First-principles data

Formula & Symmetry & Case & Theory & Result \\
\hline
LiMoPO & Pmma & - & r2SCAN meta-GGA & lattice constant a 5.852 Å; lattice constant b 3.108 Å; lattice constant c 6.283 Å; density 4.356 g/cm³; mean distance to the nearest neighbour 2.058 Å; shortest distance from P to its first shell of neighbours 2.510 Å \\
Ga2SiGeO6 & No. 157 & 12 GPa & HSE06 hybrid DFT & lattice constant a 4.815 Å; lattice constant c 5.561 Å; density 4.999 g/cm³; mean distance to the nearest neighbour 1.742 Å; shortest distance from O to its first shell of neighbours 1.627 Å; longest distance from O to its first shell of neighbours 1.913 Å \\
V2W2Mo3 & No. 12 & - & r2SCAN meta-GGA & lattice constant a 9.332 Å; lattice constant b 4.410 Å; lattice constant c 5.152 Å; density 11.92 g/cm³; mean distance to the nearest neighbour 2.674 Å; β of the conventional cell 95.60 ° \\
BaMgZn2 & No. 160 & under uniaxial strain of -1% in the [0001] direction & r2SCAN meta-GGA & lattice constant a 4.508 Å; lattice constant c 18.59 Å; density 4.451 g/cm³; mean distance to the nearest neighbour 2.867 Å; shortest distance from Zn to its first shell of neighbours 2.604 Å; longest distance from Zn to its first shell of neighbours 2.792 Å \\